Calculated properties

Calculations on V6PtNi in Pm-3 with PBEsol yield an electronic DOS in a window of about ±0.4 eV centered on the Fermi energy of 1.264 states/eV per atom.

Calculations on a substitutional tungsten impurity at the titanium site in NiAs-type TiSe (on 1 of 18 sublattice sites) with SOGGA11 yield an energy of substitution of 3.0 eV.

With optPBE-vdW, we obtain for a neutral Co vacancy in Fe4CoPd2Ni in P4/mmm (32-atom cell) an electronic DOS in a window of about ±0.4 eV centered on the Fermi energy of 0.894 states/eV per atom, a spin polarisation of the electronic states near the Fermi level of -45.25 %, a cell spin magnetic moment of 53.03 Bohr magnetons and a largest atomic spin magnetic moment of 2.748 Bohr magnetons.

With HSEsol, we obtain for a (112̄0) slab of titanium molybdenum carbide Ti₃MoC₄ in #166 (4.6-Å-thick slab) an electronic DOS in a window of about ±0.2 eV centered on the Fermi energy of 0.290 states/eV per atom.